Task: estimate the DFT (r2SCAN) result for barium metaniobate in C2/m (-1.6% uniaxial deformation along [001]).
Answer: lowest q = 0 optical phonon frequency ν_opt (minus sign if imaginary) 81.36 cm⁻¹

Task: estimate the r2SCAN+D3(BJ) result for BiSbSTe2 in Cm (-2% uniaxial strain along [010]).
Answer: distance from tellurium to the furthest atom in its first coordination sphere 3.172 angstrom and mean lateral strain ε_lat 0.663 %

Task: estimate the DFT (r2SCAN) result for ordered Na₀.₅Li₀.₅O in P6̄m2 (remark: doubtful: the cell and its end members may not have kept one structure).
Answer: energy relative to the composition-weighted average of LiO and NaO in their P6̄m2 forms 181.1 meV/atom

Task: estimate the DFT (PBEsol) result for Co₂AgAl in P3m1 (+1% uniaxial deformation along [11̄00]).
Answer: volume per atom 13.1 Å^3/atom

Q: What does SCAN+rVV10 give for RbSiH3 in P21/m?
A: The computed energy band gap is 2.19 eV.

Task: estimate the DFT (LDA) result for Ti₃Ir₂NiSi₃ in P6̄2m.
Answer: average DOS within approximately ±0.2 eV of the Fermi level 0.887 states/eV per atom

Q: What does HISS give for ScNi₄Ga in F4̄3m?
A: The volume per atom is 12.4 Å^3/atom.

Q: What does DFT (LDA) give for LiYSSe in R3m?
A: The hole conductivity effective mass (directional harmonic mean) is 0.743 m_0.

Task: estimate the MS2 result for BeCd3SeTe3 in Amm2 (remark: doubtful: it includes the strain energy of another functional's geometry).
Answer: ΔE_f -0.43 eV atom⁻¹

Task: estimate the HISS result for ZrRuRhZn in Pmmm.
Answer: computed energy band gap 0.00 eV

Task: estimate the MACE-MPA-0 (machine-learned potential) result for ordered Sc₀.₂₅Ga₀.₅Al₀.₂₅N in P2/m.
Answer: lowest q = 0 optical phonon frequency ν_opt (minus sign if imaginary) 87.04 cm⁻¹

Task: estimate the DFT (r2SCAN) result for Ba₂SrIn in P4mm.
Answer: ΔE_f -0.27 eV atom⁻¹

Q: What does DFT (r2SCAN) give for Sc₂InN₃ in P3̄m1 (-1.2% (0001) biaxial strain)?
A: The out-of-plane strain ε_⊥ for the (0001) orientation is 0.587 %.

Task: estimate the rVV10 result for CaGe₃S₄ in Pm.
Answer: ΔE_f -0.89 eV atom⁻¹

Task: estimate the r2SCAN+D3(BJ) result for beta-vanadium pentoxide (+2.4% uniaxial deformation along [100]).
Answer: elastic strain energy 3.068 meV/atom

Q: What does DFT (r2SCAN) give for ZnHg₂Te₃ in I4̄m2?
A: The lowest q = 0 optical phonon frequency ν_opt (minus sign if imaginary) is 18.78 cm⁻¹, the mean κ_lat (T = 300 K) is 1.107 W m-1 K-1, the 300 K lattice thermal conductivity (LTC) transverse to the c axis is 1.308 W m-1 K-1 and the directionally averaged lattice thermal conductivity at 300 K without isotope scattering is 1.114 W m-1 K-1.